Computed values

| crystal | symmetry | system | method | remark | result |
|---|---|---|---|---|---|
| La<sub>3</sub>MgBa<sub>3</sub>Se<sub>8</sub> | R-3m | neutral lanthanum-site vacancy, periodic cell with 30 atoms | r2SCAN meta-GGA | - | N(E) within ~0.4 eV of E<sub>F</sub> 0.105 states/eV per atom |
| NbS | P-3m1 | lead substituting for niobium, 1-in-18 replacement | r2SCAN+SOC | - | N(E) within ~0.4 eV of E<sub>F</sub> 0.558 states/eV per atom |
| Sn<sub>6</sub>Si<sub>5</sub>C | Cm | - | PET-OMat-S (machine-learned potential) | - | arithmetic mean of the Voigt and Reuss shear moduli 34.16 GPa; Hill-averaged Young's modulus 85.89 GPa; Poisson's ratio (Voigt–Reuss–Hill average) 0.257; Vickers hardness predicted by an empirical model 5.158 GPa; longitudinal acoustic velocity (polycrystalline average) 4.734 km s⁻¹; isotropic aggregate V<sub>S</sub> 2.706 km s⁻¹ |
| Ti<sub>2</sub>Ge | I4/mcm | - | r2SCAN meta-GGA | - | N(E) within ~0.2 eV of E<sub>F</sub> 0.463 states/eV per atom |
| Y2WO6 | P42/mnm | Ca substituting for Y, 1 in 8 | MS2 | doubtful: it includes the strain energy of another functional's geometry | ΔE<sub>sub</sub> 3.69 eV |
| PdBaP | P-6m2 | neutral phosphorus-site vacancy, periodic cell with 24 atoms | HSEsol | doubtful | N(E) within ~0.4 eV of E<sub>F</sub> 0.274 states/eV per atom |
| ScZrSnC | P-6m2 | neutral Sc-on-Zr antisite, 32-atom cell, from the pure elements | GGA-PBEsol | - | defect formation enthalpy ΔH<sub>f</sub> 0.31 eV |
| monoclinic WMgO<sub>4</sub> | - | nickel substituting for magnesium, 1-in-8 replacement | GGA-PBEsol | - | total magnetic moment per cell 2 μ_B; maximum site-projected spin moment 1.535 μ_B |
| Ca2Pd3Si | R-3m | - | HISS | - | N(E) within ~0.4 eV of E<sub>F</sub> 0.217 states/eV per atom |
| Ac2PH2Br | P-3m1 | Te substituting for Br, 1 in 4 | HSE06 hybrid DFT | - | ΔE<sub>sub</sub> 2.15 eV |
| AlCuIrZr | F-43m | neutral zirconium-site vacancy, periodic cell with 32 atoms | r2SCAN meta-GGA | - | N(E) within ~0.4 eV of E<sub>F</sub> 0.582 states/eV per atom |
| MoS2Cl3 | P21/c | neutral Cl vacancy (site 2 of 3), 24-atom cell | rVV10 | - | total magnetic moment per cell 1 μ_B; maximum site-projected spin moment 0.744 μ_B |
| PtAuAg2 | P-6m2 | (11-20) surface, 5.6 Å film | GGA-PBEsol | - | surface energy 1.48 J/m² |
| CrSb<sub>3</sub>Se<sub>6</sub>S<sub>2</sub> | C2/m | - | r2SCAN+rVV10 | - | cell volume per atom 24.7 A^3/atom |
| SnHf<sub>4</sub>Ge | P4/mcc | neutral hydrogen in an interstitial position, 24 atoms per supercell, pure elements as reference | HSE06 hybrid DFT | doubtful: it includes the strain energy of another functional's geometry | defect formation enthalpy ΔH<sub>f</sub> -0.97 eV |
| NiCo<sub>3</sub>Si<sub>8</sub> | C2/m | neutral silicon-site vacancy (site 4 of 4), periodic cell with 36 atoms | r2SCAN meta-GGA | - | N(E) within ~0.4 eV of E<sub>F</sub> 0.275 states/eV per atom |